{"compound": "N on O's site near the interface of amorphous Al2O3 on amorphous InGa3Zn2O8", "system": "2.5 Å into the amorphous InGa3Zn2O8 from interface 1", "method": "TASK", "remark": "one site in one model; a metastable level in HSE06; the glass itself may hold the carrier; includes a wider rearrangement of the stack; the same calculation in HSE06 missed its lab check", "+1/0 CTL referenced to the VBM of amorphous InGa3Zn2O8 [eV]": 0.72}